Computed values

With r²SCAN+SOC, we obtain for Ir6Ta7(10-11) (space group R-3m, no. 166) (t_film = 8.9 Å) a computed band gap E_g of 0.00 eV.